## TiSiO4 (C222_1, No. 20)
DFT-HSE06 results
theoretical band gap: 5.9 eV